Simulation summary

HSE06 run on (100) YNi2Al2 surface in I4/mmm, slab thickness = 5.9 Å finished: density of states within about 0.2 eV of the Fermi level = 0.457 states/eV per atom
PBEsol run on (100) RhPt8Al2 surface in C2/m, slab thickness = 13.3 Å finished: density of states within about 0.2 eV of the Fermi level = 1.017 states/eV per atom
r2SCAN run on (111) L12 CoPt3 surface, slab thickness = 4.4 Å (remark: doubtful) finished: density of states within about 0.2 eV of the Fermi level = 0.871 states/eV per atom, spin polarisation near the Fermi level = -31.23 %
HISS run on (11-20) Mn2Fe2Co surface in R3m, slab thickness = 3.6 Å finished: density of states within about 0.2 eV of the Fermi level = 0.144 states/eV per atom, spin polarisation near the Fermi level = 52.83 %, largest spin moment on one atom = 4.096 μB
r²SCAN+SOC run on Pd3Ag2Sn in Cmmm, (010) surface, 12.3 Å film finished: density of states within about 0.2 eV of the Fermi level = 0.248 states/eV per atom
r²SCAN+D3(BJ) run on MgTiZn2 in Fm-3m finished: density of states within about 0.2 eV of the Fermi level = 0.481 states/eV per atom, mean Fermi velocity = 3.814 10⁵ m/s
r2SCAN run on WAl, (001)-oriented film, approximately 12 Å thick, {100} in cubic notation, with copper replacing the outermost aluminum finished: density of states within about 0.2 eV of the Fermi level = 1.000 states/eV per atom
PBEsol run on (101) Lu2Au2Sn surface in P42/mnm, slab thickness = 10.5 Å (remark: doubtful: this method may have relaxed the cell to another structure than the given one) finished: density of states within about 0.2 eV of the Fermi level = 0.537 states/eV per atom